First-principles data

compound, space group, system, method, remark, total magnetic moment per atom [Bohr magnetons per atom], lab value
monoclinic Cu1 Ni1 O2, C2/m, -, LDA, -, 0.20, -
Co4Ni, C2/m, -, vdW-DF2, -, 1.41, -
GdCr2Si2, I4/mmm, -, PBEsol, -, 1.59, -
tetragonal B1 Fe1 Y1, P4/nmm, "(100) facet, d_slab = 7.0 Å", PBEsol+SOC, -, 0.11, -
rhombohedral F6 Fr1 Ru1, R-3m, "(11-20) facet, d_slab = 8.1 Å", HISS, -, 0.38, -
TaCo2Al, Fm-3m, -, HSE06, -, 0.50, saturation moment per atom 0.375 μB (L2_1)
monoclinic Fe5 Ga1, C2/m, "(010) facet, d_slab = 8.0 Å", r²SCAN, -, 2.22, -
tetragonal Ni1 Pt6 W1, P4/mmm, -, TASK, doubtful, 0.17, -